Calculated properties

We ran r2SCAN+rVV10 on Li3IBr2 (space group Imm2, No. 44) and found that its valence-band separation E_v1 − E_v2 is 0.36 eV.

We ran r2SCAN on K4Eu2UGe4O16 (space group P-1, No. 2) and found that its electron effective mass at 19° from the b axis is 38 m0.

When Tl3SCl (space group C2/m) is calculated with r2SCAN+rVV10, the effective hole mass parallel to b is 0.43 m0, the m*_h (9° off [10−1]) is 0.61 m0 and the m*_h (9° off [101]) is 0.96 m0.

We ran r2SCAN+U shifted to the HSE06 gap on Li4MnOF5 (space group C2/m, No. 12) and found that its direct absorption onset at α = 1 μm⁻¹ is 4.21 eV, its calculated excess of the optical onset over the energy gap is 0.30 eV, its direct absorption onset at α = 10 μm⁻¹ is 5.63 eV, its 589 nm absorption coefficient due to k-conserving transitions is 0.00 per μm and its η_max of an ideal 0.5 μm thick solar cell (direct transitions only) is 0.0 %.

When PdP2O6 (space group Pmna, No. 53) is calculated with r2SCAN, the occupation n_4d per Pd atom is 8.5, the occupied Pd 4d band centre relative to the VBM is -1.23 eV, the occupation n_3p per P atom is 1.1, the occupied P 3p band centre relative to the VBM is -6.98 eV, the occupation n_2p per O atom is 4.9 and the occupied O 2p band centre relative to the VBM is -4.46 eV.

We ran HSE06 on AgInZrS4 (space group Imma, No. 74) and found that its calculated band gap E_g is 1.46 eV.

When Pd2Be (space group I4/mmm, No. 139) is calculated with r2SCAN, the plasma frequency ω_p is 7.16 eV, the rms Fermi velocity ⟨v_F²⟩^(1/2) is 9.08 ×10⁵ m/s, the ρλ is 9.07 ×10⁻¹⁶ Ω m², the ω_p,min is 6.62 eV, the ω_p,max is 7.41 eV and the best-axis ρλ is 8.67 ×10⁻¹⁶ Ω m².

We ran r2SCAN on Y3Pd4Ge4 (space group Immm, No. 71) and found that its ε_2 at 0.5 eV excluding the intraband (Drude) term is 34, its ε_2 at 0.75 eV excluding the intraband (Drude) term is 22, its ε_2 at 1 eV excluding the intraband (Drude) term is 17, its ε_2 at 1.25 eV excluding the intraband (Drude) term is 21, its ε_2 at 1.5 eV excluding the intraband (Drude) term is 17 and its ε_2 at 2 eV excluding the intraband (Drude) term is 17.

When La2ZnIn3 (space group Pmm2, No. 25) is calculated with r2SCAN, the ⟨q_Bader⟩(La) is 1.33 e, the ⟨q_Bader⟩(Zn) is -0.52 e and the ⟨q_Bader⟩(In) is -0.71 e.

We ran r2SCAN on TaIrCu (space group Imm2, No. 44) and found that its Ta 5d PDOS at E_F (states/eV/Ta atom) is 0.78, its Ir 5d PDOS at E_F (states/eV/Ir atom) is 0.39 and its Cu 3d PDOS at E_F (states/eV/Cu atom) is 0.094.

We ran r2SCAN+rVV10 on Rb3TlS3 (space group C2/m, No. 12) and found that its E_hull is 0.0 meV per atom, its energy of cohesion is 3.08 eV per atom, its mass density is 3.90 g/cm3 and its heat of formation with spin-orbit effects included is -1.064 eV per atom.

We ran r2SCAN on SrMgP2O7 (strontium magnesium pyrophosphate) (space group P2_1/c, No. 14) and found that its shear elastic modulus is 42.9 GPa, its E is 106 GPa, its Poisson's coefficient ν is 0.24, its mass density is 3.39 g/cm3, its bulk modulus B is 66.4 GPa and its elastic anisotropy (universal index) is 0.37.

We ran r2SCAN+U on NaCd2MoF8 (space group Cmmm, No. 65) and found that its average Bader volume per Na atom is 8.3 Å^3, its average Bader volume per Cd atom is 14.7 Å^3, its average Bader volume per Mo atom is 13.0 Å^3 and its average Bader volume per F atom is 15.7 Å^3.

When Ca7In2Ga (space group C2/c, No. 15) is calculated with r2SCAN, the site-projected magnetic moment of In is 0.18 μB and the site-projected magnetic moment of Ga is 0.16 μB.

When GeI3Cl (space group Pmn21) is calculated with r2SCAN+rVV10, the ⟨q_Bader⟩(Ge) is 1.19 e, the ⟨q_Bader⟩(I) is -0.22 e and the ⟨q_Bader⟩(Cl) is -0.52 e.

When Sr2TiIrO6 (space group Fm-3m, No. 225) is calculated with r2SCAN, the real part of the dielectric function at 633 nm is 6.6 and the imaginary part of the dielectric constant at a wavelength of 633 nm is 0.09.